1. Nb$_2$S$_3$Se (P3m1), neutral S vacancy (site 4 of 6), 36-atom cell: GFN1-xTB (tight binding) DOS within ~0.4 eV of E$_F$ 1.012 states/eV per atom
2. VWN$_2$ (P$\bar{6}$m2), substitutional O on the N site, 25% O: SCAN DOS within ~0.4 eV of E$_F$ 0.350 states/eV per atom
3. CuAuSn (I4/mmm): DFT-PBEsol DOS within ~0.4 eV of E$_F$ 0.296 states/eV per atom
4. Ta$_3$W$_4$ (R3), neutral W vacancy (site 2 of 2), 35-atom cell: DFT-PBE DOS within ~0.4 eV of E$_F$ 0.697 states/eV per atom
5. Hf2Zr2CN3 (R3m), S substituting for N (next to 6 Zr), 1 in 12: optB88-vdW DOS within ~0.4 eV of E$_F$ 0.262 states/eV per atom
6. Fe$_2$Co$_3$Pt$_3$ (P$\bar{4}$m2), substitutional Cu on the Fe site (next to 8 Co and 4 Pt), 12.5% Cu: DFT-PBE DOS within ~0.4 eV of E$_F$ 0.923 states/eV per atom, spin polarisation near the Fermi level -47.33 %, M$_{tot}$ per cell 45 Bohr magnetons, highest spin magnetic moment among all atomic sites 2.958 Bohr magnetons
7. ZrTiSi$_4$ (P2/c), neutral O in an interstitial position, 36-atom cell: DFT-PBEsol DOS within ~0.4 eV of E$_F$ 0.334 states/eV per atom
8. Pt$_8$SiGe$_3$ (P4/mmm): r2SCAN+D3(BJ)-ATM DOS within ~0.4 eV of E$_F$ 0.250 states/eV per atom, mixing energy relative to Pt$_2$Si and Pt$_2$Ge in the I4/mmm structure 2.222 meV per atom
9. TaN (P$\bar{6}$2m), substitutional O on the N site, 1 in 18: DFT-PBEsol DOS within ~0.4 eV of E$_F$ 0.148 states/eV per atom
10. Ag$_2$CuSn (Pmm2): DFT-PBEsol DOS within ~0.4 eV of E$_F$ 0.265 states/eV per atom, G$_{Hill}$ 31.59 GPa, VRH-averaged elastic modulus E 86.36 GPa, VRH Poisson's ratio 0.367
11. A15 Ti$_3$Ir (Pm$\bar{3}$n), substitutional Cd on the Ir site, 25% Cd: DFT-PBEsol DOS within ~0.4 eV of E$_F$ 1.276 states/eV per atom
12. Ti$_2$Al$_5$ (R$\bar{3}$m), substitutional Si on the Al site (site 1 of 3), 5% Si: DFT-PBE DOS within ~0.4 eV of E$_F$ 0.654 states/eV per atom
13. Sr$_5$Ca$_3$ (I4/mmm), substitutional Ba on the Ca site (next to 2 Ca and 10 Sr), 1 in 12: DFT-PBE DOS within ~0.4 eV of E$_F$ 1.292 states/eV per atom
14. Nb6AlIn (Pm-3), neutral Al vacancy, 32-atom cell: rSCAN DOS within ~0.4 eV of E$_F$ 1.163 states/eV per atom
15. C15 CaRh$_2$, substitutional Ni on the Rh site, 1 in 16: DFT-PBE DOS within ~0.4 eV of E$_F$ 1.011 states/eV per atom
16. delta′-Ti2N (I41/amd): DFT-PBE DOS within ~0.4 eV of E$_F$ 0.496 states/eV per atom